Calculated properties

RPBE//rev-vdW-DF2 predicts that the reaction Co(Me-amd)2* → Co(Me-amd)* + Me-amd* on Co/Si-terminated CoSi(100) precovered with 6.4 Cl per nm² (1.56 nm² cell, Me-amd: N,N'-dimethylacetamidinate) (remark: the barrier may be far too high, as the path may not begin at the reactant's lowest pose; no saddle, and the path may rise further; DFT didn't follow the whole path; the reactant is unbound in this method, so this means little) has a barrier along the proposed path, relative to the adsorbed reactant of 0.75 eV. r²SCAN+rVV10//rev-vdW-DF2 gives BCl2(ads) → BCl(ads) + Cl(ads) on the Rh(100) surface (remark: the same calculation in rev-vdW-DF2 missed its lab check; no saddle was found on the path) a barrier along the proposed path, relative to the adsorbed reactant of 0.29 eV.